Calculated properties

r2SCAN with HSE06 band edges run on CdSe(0001) with a Ta overlayer (remark: this method failed a lab check: a barrier's change between two contacts on one III–V crystal; this method failed a lab check: a barrier's change between two nitrides or other such compounds on Si or Ge) finished: electron Schottky barrier = -0.459 eV, hole Schottky barrier = 1.87 eV
r2SCAN+rVV10 with HSE06 band edges run on P-3m1 TiSe2(0001) on I41/a ZrGeO4(112) (remark: this method failed a lab check: a barrier's change between two metals on one substrate) finished: electron Schottky barrier = 2.49 eV, hole Schottky barrier = 3.33 eV
r2SCAN with HSE06 band edges run on ZnSe(001) with a Pt overlayer (remark: this method failed a lab check: a barrier's change between two contacts on one III–V crystal; this method failed a lab check: a barrier's change between two nitrides or other such compounds on Si or Ge) finished: electron Schottky barrier = 1.17 eV, hole Schottky barrier = 1.12 eV [experimental value: Pt on ZnSe: Schottky barrier for electrons = 1.4 eV (298 K, vacuum-cleaved surface, photoresponse)]
r2SCAN+rVV10 with HSE06 band edges run on Fe(110) on a corundum-type In2O3(0001) substrate finished: electron Schottky barrier = -0.670 eV
r2SCAN+rVV10 with HSE06 band edges run on P63/mmc Ta2AlC(0001) on P63mc GaN(10-10) (remark: this method failed a lab check: a barrier's change between two metals on one substrate) finished: electron Schottky barrier = 1.04 eV, hole Schottky barrier = 2.16 eV
r2SCAN+rVV10 with HSE06 band edges run on P63/mmc NbSe2(0001)/P21/m V2O5(001) (remark: this method failed a lab check: a barrier's change between two metals on one substrate) finished: electron Schottky barrier = 0.400 eV, hole Schottky barrier = 2.43 eV
r2SCAN+rVV10 with HSE06 band edges run on Pm-3m HfIr3(100) on F-43m InAs(100) (remark: this method failed a lab check: a barrier's change between two metals on one substrate) finished: electron Schottky barrier = 0.0187 eV, hole Schottky barrier = 0.272 eV
r2SCAN+rVV10 with HSE06 band edges run on Pnma PdSi(011)/I4/mmm Sr2TiO4(001) (remark: this method failed a lab check: a barrier's change between two metals on one substrate) finished: electron Schottky barrier = 0.104 eV, hole Schottky barrier = 3.43 eV
r2SCAN+rVV10 with HSE06 band edges run on P42/mnm IrO2(110) on Fm-3m BaF2(111), fit 2 (remark: this method failed a lab check: a barrier's change between two metals on one substrate) finished: electron Schottky barrier = 4.61 eV, hole Schottky barrier = 4.23 eV
r2SCAN+rVV10 with HSE06 band edges run on I4/mcm Pt3Ge(101)/P63mc BeO(0001)B, coincidence cell 2 (remark: this method failed a lab check: a barrier's change between two metals on one substrate) finished: electron Schottky barrier = 5.75 eV, hole Schottky barrier = 3.85 eV
r2SCAN+rVV10 with HSE06 band edges run on Rh(001) on SiO2(110) (rutile structure) finished: electron Schottky barrier = 3.92 eV
r2SCAN+rVV10 with HSE06 band edges run on Pm-3m VRh3(100)/P42/nmc ZrO2(001) (remark: this method failed a lab check: a barrier's change between two metals on one substrate) finished: electron Schottky barrier = 1.70 eV, hole Schottky barrier = 3.99 eV
r2SCAN+rVV10 with HSE06 band edges run on P6/mmm BaAg5(0001)/Fm-3m CaF2(111) (remark: this method failed a lab check: a barrier's change between two metals on one substrate) finished: electron Schottky barrier = 2.39 eV, hole Schottky barrier = 7.10 eV
r2SCAN+rVV10 with HSE06 band edges run on I4/m Zr5Te4(100)/F-43m ZnS(110) (remark: this method failed a lab check: a barrier's change between two metals on one substrate) finished: electron Schottky barrier = 0.185 eV, hole Schottky barrier = 3.22 eV
r2SCAN+rVV10 with HSE06 band edges run on I4/mmm Gd2BiO2(001)/Fm-3m RbF(100) (remark: this method failed a lab check: a barrier's change between two metals on one substrate; 4f levels left out) finished: electron Schottky barrier = 0.208 eV, hole Schottky barrier = 7.53 eV
r2SCAN with HSE06 band edges run on InAs(100) with a Cr3Si overlayer (remark: this method failed a lab check: a barrier's change between two contacts on one III–V crystal; this method failed a lab check: a barrier's change between two nitrides or other such compounds on Si or Ge) finished: electron Schottky barrier = -0.513 eV, hole Schottky barrier = 0.762 eV
r2SCAN+rVV10 with HSE06 band edges run on Pm-3n V3Sn(110)/P21/c HfO2(10-1) (remark: this method failed a lab check: a barrier's change between two metals on one substrate) finished: electron Schottky barrier = 1.43 eV, hole Schottky barrier = 4.24 eV
r2SCAN with HSE06 band edges run on V on BeTe(001) (remark: this method failed a lab check: a barrier's change between two contacts on one III–V crystal; this method failed a lab check: a barrier's change between two nitrides or other such compounds on Si or Ge) finished: electron Schottky barrier = 2.11 eV, hole Schottky barrier = 0.302 eV
r2SCAN+rVV10 with HSE06 band edges run on Ti(0001) on a La2O3(0001) substrate finished: electron Schottky barrier = 0.939 eV
r2SCAN+rVV10 with HSE06 band edges run on P-3m1 ZrTe2(0001)/Fm-3m HgF2(111), coincidence cell 2 (remark: this method failed a lab check: a barrier's change between two metals on one substrate) finished: electron Schottky barrier = 0.105 eV, hole Schottky barrier = 2.38 eV
r2SCAN+rVV10 with HSE06 band edges run on ML SnSe/Ga(010) (remark: the sheet didn't stay whole; this method failed a lab check: a barrier's change between two contacts, against spectra) finished: electron Schottky barrier = 0.695 eV, hole Schottky barrier = 0.850 eV
r2SCAN+rVV10 with HSE06 band edges run on W(110) on an YAlO3(100) substrate finished: electron Schottky barrier = 3.05 eV
r2SCAN with HSE06 band edges run on CdTe(110) with a Mo overlayer (remark: this method failed a lab check: a barrier's change between two contacts on one III–V crystal; this method failed a lab check: a barrier's change between two nitrides or other such compounds on Si or Ge) finished: electron Schottky barrier = -0.0105 eV, hole Schottky barrier = 1.25 eV [experimental value: Mo on CdTe: Schottky barrier for holes = 0.51 eV (film, back contact of CdTe solar cell, highest value found, J-V-T)]
r2SCAN+rVV10 with HSE06 band edges run on P6422 TaSi2(10-11)/P2/c InTaO4(010) (remark: this method failed a lab check: a barrier's change between two metals on one substrate) finished: electron Schottky barrier = 1.24 eV, hole Schottky barrier = 4.12 eV